DFT results

amorphous SiO2 surface with an OH density of 4.1 nm⁻², bis(cyclopentadienyl)dihydridomolybdenum adsorbed on a full inhibitor layer of bis(dimethylamino)dimethylsilane (bound by SiMe2(NMe2)2 + H* → SiC4H12N* + C2H7N; 2.1 per nm²), 1.45 nm² supercell
functional: rev-vdW-DF2//r2SCAN+rVV10
remark: not checked against measurements; one patch of a glass that a learned potential made; the slab has a lower form
adsorption energy of the intact molecule, negative when bound: -0.77 eV

180° polarization domain wall on (10-10) in wurtzite-structure Ga0.565Sc0.435N, zigzag-type IDB*, one random solid-solution snapshot, N = 216 sites
functional: r2SCAN+rVV10
mean bond distance around Ga atoms in the domain interior: 1.965 Å
mean bond distance around Sc atoms in the domain interior: 2.090 Å
average bond length of Ga at the domain wall: 1.962 Å
average bond length of Sc at the domain wall: 2.093 Å